Simulation summary

## beta-gallium oxide (C2/m), zinc–hafnium defect pair (Zn_Ga–Hf_Ga), in its lowest form at each charge
r2SCAN results
remark: its two charges lie on unlike sites or axes; one charge would lose its carrier to a band; not checked against measurements
trap level E_t − E_v (1+/0): -0.02 eV
pressure derivative of the (+1/0) level position above the valence-band maximum: 4 meV/GPa
pressure derivative of the (+1/0) level depth below the conduction-band minimum: 41 meV/GPa